hexagonal close-packed Ti by GFN1-xTB (tight binding) -> energy relative to the P6/mmm structure -153.9 meV/atom
WS3 [#130] by r²SCAN (remark: doubtful: it includes the strain energy of another functional's geometry) -> energy relative to the P6/mmm structure -325.3 meV/atom
WO3 [#129] by PET-OMat-S (machine-learned potential) -> energy relative to the P6/mmm structure -3.25 meV/atom